Q: What does DFT-r2SCAN give for calcite-type ScBO3 (4.5 GPa)?
A: The CBM effective mass is 1.42 m0.

Task: estimate the DFT-PBEsol result for BaTe3 (P-421m) (remark: doubtful: the cells may differ in a second way, such as a distortion that only some of them made, so their differences needn't come from the stated change).
Answer: CBM effective mass 0.16 m0

Task: estimate the DFT-PBE result for InB3N4 (P-43m).
Answer: CBM effective mass 0.88 m0

Task: estimate the DFT-PBE result for GaP ((001) plane strained biaxially by -1%).
Answer: CBM effective mass 0.32 m0
When unstrained GaP (F-43m) is measured, the electron mass is 0.35 m_e (298 K).

Task: estimate the DFT (LDA) result for NiTiSi (F-43m) (-1.2% [001] uniaxial strain) (remark: doubtful).
Answer: CBM effective mass 0.90 m0

Q: What does DFT-PBEsol give for tetragonal MgF2?
A: The CBM effective mass is 0.52 m0.

Task: estimate the DFT-PBEsol result for BeZnS2 (P-4m2) (-3.6% uniaxial strain along [100]).
Answer: CBM effective mass 0.39 m0

Q: What does DFT (LDA) give for zincblende BeSe?
A: The CBM effective mass is 0.34 m0.

Q: What does mBJ give for ZrSiC2 (R3m) (+0.75% uniaxial strain along [0001])?
A: The CBM effective mass is 0.54 m0.

Task: estimate the TPSS result for BAlP2 (R3m).
Answer: CBM effective mass 0.32 m0

Q: What does DFT-PBEsol give for Al3PAs2 (P3m1) (+2% biaxial strain in (10-10), no Poisson relaxation) (remark: doubtful)?
A: The CBM effective mass is 0.33 m0.

Q: What does DFT-PBE give for wurtzite BP (P63mc) (+2.4% biaxial strain in the (11-20) plane, other dimensions held) (remark: doubtful)?
A: The CBM effective mass is 0.36 m0.
Experiment gives unstrained BP (zincblende, F-43m) an electron mass of 0.67 m_e (300 K).

Task: estimate the DFT-PBE result for SnGeO4 (Cmmm).
Answer: CBM effective mass 0.18 m0

Q: What does PW91 give for ZnHgS2 (P3m1)?
A: The CBM effective mass is 0.07 m0.

Q: What does TPSS give for AlGaP2 (R3m)?
A: The CBM effective mass is 0.33 m0.

Task: estimate the DFT-PBEsol result for GaBNP (P3m1) ((0001) plane strained biaxially by +1.2%).
Answer: CBM effective mass 0.23 m0